DFT results

compound & symmetry & theory & remark & result \\
\hline
SnHf4S8Te2 & P3m1, #156 & HSE03 & - & computed band gap 0.0 eV \\
SrAl2O4 & P21/m & EV93 & doubtful & hole mass (harmonic mean over directions) 1.105 m_e \\